HSE run on ZnTe, point defect Rh_Zn finished: minimum Rh–Te interatomic distance in charge state +1 = 2.57 angstrom, Rh displacement from the ideal lattice site, charge state +1 = 0.04 angstrom, minimum Rh–Te interatomic distance in charge state 0 = 2.61 angstrom, Rh displacement from the ideal lattice site, charge state 0 = 0.06 angstrom, minimum Rh–Te interatomic distance in charge state -1 = 2.59 angstrom, Rh displacement from the ideal lattice site, charge state -1 = 0.25 angstrom